First-principles data

orthorhombic lead(II) oxide by rev-vdW-DF2 => electron effective mass 0.33 m0
InSiTe3 (P-31m, no. 162) by LDA => calculated widest DOS gap near the Fermi level E_F 0.289 eV, calculated energy gap between occupied and unoccupied states 0.289 eV
Mg2Cd4S4TeSe (Cm, no. 8) by PBEsol (remark: doubtful) => mean high-frequency relative permittivity 5.988, long-wavelength refractive index n_∞ averaged over polarisation directions 2.447
HfZrMo2O10 (P-1, no. 2) by PBEsol (remark: doubtful: it relaxed to a cell whose proportions differ from the given one's by over 8%) => harmonic average of the effective mass of holes over crystal directions 0.621 m0, G_VRH 21.72 GPa, E_Hill 54.65 GPa, highest Γ-point phonon frequency of the simulation cell 965.2 cm⁻¹, ZrMoO5–HfMoO5 mixing energy (C2/c endmembers as reference) -0.395 meV atom⁻¹, polycrystalline Poisson's ratio ν (Hill average) 0.258
Tl2MnGeCl6 (R-3, no. 148), neutral native Cl interstitial, 30-atom supercell, elemental reference states by r²SCAN (remark: not the ground state) => E_f 0.21 eV
ScZrTiAl (P4/nmm, no. 129), neutral Zr on the Al site, 32-atom supercell by OFR2 => average DOS within approximately ±0.4 eV of the Fermi level 1.114 states/eV per atom
Sr2Sb2Te (100) surface (I4/mmm, no. 139), film thickness 4.3 Å by HSE06 => E_vac − E_VBM 4.08 eV
Zr2TiSe6, neutral Se on the Ti site in a sheet, 36-atom supercell by r²SCAN => z_max − z_min of the atomic positions 3.104 angstrom, average outward displacement of the defect's nearest neighbors 0.045 angstrom, largest displacement of a host atom 0.054 angstrom
NiAg2Cu4 (R3m, no. 160) by EAM (force field) (remark: without LO-TO splitting) => maximum zone-center phonon frequency (no LO-TO splitting) 261 cm⁻¹
V2MoCr (110) surface (P4/mmm, no. 123), film thickness 8.4 Å by r²SCAN => vacuum work function 4.71 eV
ZrSeTe (Cm, no. 8), As-on-Te substitution (site 1 of 4), 1 out of 12 by rVV10 => energy of substitution 0.84 eV
PdRhSe3 (R-3) by r2SCAN+SOC => average DOS within approximately ±0.2 eV of the Fermi level 0.578 states/eV per atom
Ta5BGe3 (P63/mcm), neutral Ta vacancy (8-fold site), 36-atom cell, from the pure elements by r²SCAN => E_f 0.72 eV
MgFe2Pd9 (P4/mmm, no. 123), neutral vacant Pd site (site 1 of 4), 48-atom supercell, elemental reference states by OFR2 (remark: doubtful: it includes the strain energy of another functional's geometry) => E_f 1.52 eV
Ca2Ta25C27 (Immm, no. 71), near pair by PBEsol => average DOS within approximately ±0.4 eV of the Fermi level 0.296 states/eV per atom
YCuBC (P4/nmm, no. 129), Co-on-Cu substitution, 1 out of 8 by r2SCAN+rVV10 => average DOS within approximately ±0.4 eV of the Fermi level 0.297 states/eV per atom
Mg4SnGe3N8 (P1) by PET-OMAD-S (machine-learned potential) => G_VRH 76.61 GPa, E_Hill 195.1 GPa, highest Γ-point phonon frequency of the simulation cell 735.7 cm⁻¹, MgGeN2–MgSnN2 mixing energy (Pna21 endmembers as reference) 9.334 meV atom⁻¹, polycrystalline Poisson's ratio ν (Hill average) 0.273, polycrystalline longitudinal sound velocity 7.304 km/s
Ga5N2P2Sb (11-20) surface (R3m, no. 160), film thickness 7.3 Å by HISS+SOC => calculated energy gap 0.85 eV
Pt2Ni3Cu5 (P-6m2, no. 187) by vdW-DF2 => average DOS within approximately ±0.4 eV of the Fermi level 0.919 states/eV per atom
Sr2Cu2ZnO2S2 (100) surface (I4/mmm, no. 139), film thickness 7.9 Å by LDA (remark: doubtful: it includes the strain energy of another functional's geometry) => E_surf 0.94 J/m²
ZrMoN2 (P-6m2, no. 187) by MS-B86bl => average DOS within approximately ±0.4 eV of the Fermi level 0.391 states/eV per atom
europium hydride bromide (P4/nmm, no. 129), Na-on-Eu substitution, with 25% sodium by HISS => calculated widest DOS gap near the Fermi level E_F 2.658 eV, calculated energy gap between occupied and unoccupied states 0.132 eV, M_tot per cell 20 Bohr magnetons, largest local spin magnetic moment μ_spin 6.721 Bohr magnetons
BaSrNiF6 (P3m1, no. 156) by PBEsol (remark: doubtful: the cell and its end members may not have kept one structure) => Ba2NiF6–Sr2NiF6 mixing energy (P-3m1 endmembers as reference) 12.21 meV atom⁻¹
calcium ruthenium trioxide (P6_322, no. 182) by HSE06 (remark: doubtful: the cells may differ in a second way, such as a distortion that only some of them made, so their differences needn't come from the stated change) => average DOS within approximately ±0.4 eV of the Fermi level 0.421 states/eV per atom